## HfZrTiSiO8 (space group I-4)
DFT-r2SCAN results
remark: doubtful: it includes the strain energy of another functional's geometry
mixing enthalpy with respect to I-4 HfZrTi2O8 and I-4 HfZrSi2O8: -5.097 meV/atom